DFT results

LDA predicts that MnCoCl2Br2 (C2/m) (remark: not the ground state) has a magnetic moment per atom of 1.26 μB per atom.